Simulation summary

crystal  space group  system  functional  remark  result
N<sub>3</sub>Nb<sub>3</sub>PTa  Pm, No. 6  oxygen at the nitrogen position (O<sub>N</sub>) (site 2 of 3), 1 in 12  r2SCAN+rVV10  -  density of states within about 0.4 eV of the Fermi level 0.135 states/eV per atom
ordered Sn<sub>0.375</sub>Si<sub>0.625</sub>  R3m, No. 160  antimony at the tin position (Sb<sub>Sn</sub>) (site 1 of 3), under +1.6% of biaxial strain in the (0001) plane, 16.7% Sb  LDA  -  density of states within about 0.4 eV of the Fermi level 0.210 states/eV per atom
WSiC2  P3m1  neutral Si-on-W antisite (site 2 of 3), 48-atom cell  r2SCAN+D3(BJ)  -  density of states within about 0.4 eV of the Fermi level 0.320 states/eV per atom
Ge2SbGaTe5  P3m1  neutral Te vacancy (next to 3 Ga and 3 Ge), 36-atom cell  rev-vdW-DF2  -  density of states within about 0.4 eV of the Fermi level 0.299 states/eV per atom
C<sub>4</sub>NbSi<sub>3</sub>  P3m1, No. 156  -  r2SCAN+rVV10  -  density of states within about 0.4 eV of the Fermi level 0.286 states/eV per atom
GePd<sub>2</sub>PtSi<sub>3</sub>Ti  Pm, No. 6  -  PBEsol  -  density of states within about 0.4 eV of the Fermi level 0.530 states/eV per atom
Al<sub>3</sub>Mg  P6<sub>3</sub>/mmc, No. 194  -  r2SCAN  -  density of states within about 0.4 eV of the Fermi level 0.357 states/eV per atom; highest zone-centre vibration of the computed cell 328.0 cm⁻¹; energy of mixing from Mg and Al in the P63/mmc structure 2.163 meV/atom
LaSe<sub>4</sub>Y<sub>3</sub>  Pm-3m, No. 221  zirconium at the lanthanum position (Zr<sub>La</sub>), 1 in 4  r2SCAN  -  density of states within about 0.4 eV of the Fermi level 0.531 states/eV per atom
B<sub>2</sub>FeNi  Pmn2<sub>1</sub>, No. 31  manganese at the iron position (Mn<sub>Fe</sub>), 25% Mn  SCAN  -  density of states within about 0.4 eV of the Fermi level 0.436 states/eV per atom; spin polarisation near the Fermi level -6.31 %; net spin moment of the cell 6.124 μB; largest spin moment on one atom 1.954 μB
TaNbCN  P3m1  neutral C interstitial, 36-atom cell  PBEsol  -  density of states within about 0.4 eV of the Fermi level 0.365 states/eV per atom
ordered Hf<sub>0.25</sub>Ti<sub>0.75</sub>N  Cmmm, No. 65  under +1% of biaxial strain in the (001) plane ({110} on the underlying cubic axes)  PBE+SOC  -  density of states within about 0.4 eV of the Fermi level 0.418 states/eV per atom
CIY  -  nitrogen at the carbon position (N<sub>C</sub>) in a sheet, 25% N  PBEsol  -  density of states within about 0.4 eV of the Fermi level 0.182 states/eV per atom
rutile VO2  P42/mnm  neutral O vacancy, 24-atom cell  PBEsol  -  density of states within about 0.4 eV of the Fermi level 0.551 states/eV per atom; spin polarisation near the Fermi level 30.58 %; net spin moment of the cell 4.396 μB; largest spin moment on one atom 0.870 μB
Mg6GaSb  Pmm2  Si substituting for Sb, 1 in 4  PBE  -  density of states within about 0.4 eV of the Fermi level 0.422 states/eV per atom
PbSi2Ge3  Imm2  As substituting for Ge (next to 2 Pb and 2 Si), 3.7% As  r2SCAN  -  density of states within about 0.4 eV of the Fermi level 0.100 states/eV per atom
HfNbN2  P-6m2  -  SCAN  -  density of states within about 0.4 eV of the Fermi level 0.344 states/eV per atom
L10 HgPd  -  gallium at the mercury position (Ga<sub>Hg</sub>), 1 in 16  r2SCAN  -  density of states within about 0.4 eV of the Fermi level 0.317 states/eV per atom
A15 V3Si  Pm-3n  -  LDA (VWN)  doubtful  density of states within about 0.4 eV of the Fermi level 1.162 states/eV per atom
Mo<sub>5</sub>Nb<sub>2</sub>Ti  Cm, No. 8  tantalum at the molybdenum position (Ta<sub>Mo</sub>) (next to 8 Mo, 5 Nb and 1 Ti), under -2.4% of biaxial strain in the (001) plane (on the ordered crystal's own axes), 5% Ta  PBE  -  density of states within about 0.4 eV of the Fermi level 0.726 states/eV per atom
AlSi<sub>2</sub>Y<sub>2</sub>  C2/m, No. 12  neutral aluminum monovacancy (V<sub>Al</sub>), under +1.5% of biaxial strain in the (001) plane, 35-atom cell  r2SCAN  -  density of states within about 0.4 eV of the Fermi level 0.465 states/eV per atom
Bi<sub>2</sub>Sr<sub>2</sub>Zn  Ibam, No. 72  lanthanum at the strontium position (La<sub>Sr</sub>), 25% La  optB88-vdW  doubtful  density of states within about 0.4 eV of the Fermi level 0.290 states/eV per atom
Ca<sub>2</sub>InN  P2<sub>1</sub>/m, No. 11  oxygen at the nitrogen position (O<sub>N</sub>), 1 in 8  LDA  -  density of states within about 0.4 eV of the Fermi level 0.243 states/eV per atom
CuZnS2  P3m1  neutral Li interstitial, under +2% of biaxial strain in the (0001) plane, 36-atom cell  PBEsol  -  density of states within about 0.4 eV of the Fermi level 0.453 states/eV per atom
MnCoPt3Ni3  P4mm  Fe substituting for Pt (next to 4 Co, 4 Ni and 4 Pt), 16.7% Fe  PBEsol  -  density of states within about 0.4 eV of the Fermi level 1.116 states/eV per atom; spin polarisation near the Fermi level -35.13 %; net spin moment of the cell 18.46 μB; largest spin moment on one atom 3.380 μB
BaNb<sub>2</sub>O<sub>6</sub>Pb  P4/mmm, No. 123  -  vdW-DF2  -  density of states within about 0.4 eV of the Fermi level 0.290 states/eV per atom
C<sub>2</sub>CuN<sub>2</sub>S<sub>2</sub>  P-1, No. 2  boron at the carbon position (B<sub>C</sub>), 25% B  r2SCAN+D3(BJ)  doubtful: the average over energy may be far from the value at the Fermi level itself, and can even change the other way  density of states within about 0.4 eV of the Fermi level 0.287 states/eV per atom
PtSe<sub>2</sub>Te<sub>2</sub>Ti  Pm, No. 6  -  r2SCAN+rVV10  -  density of states within about 0.4 eV of the Fermi level 0.227 states/eV per atom
rutile-type ruthenium oxide  -  -  RPBE  -  density of states within about 0.4 eV of the Fermi level 0.648 states/eV per atom
Pt9GaSn2  P-3m1  -  r2SCAN  -  density of states within about 0.4 eV of the Fermi level 0.371 states/eV per atom
IrO2  P42/mnm  -  PBE  -  density of states within about 0.4 eV of the Fermi level 0.470 states/eV per atom
CuSe2  Pa-3  -  r2SCAN  -  density of states within about 0.4 eV of the Fermi level 0.557 states/eV per atom
NbSiC2  P3m1  -  optB88-vdW  -  density of states within about 0.4 eV of the Fermi level 0.363 states/eV per atom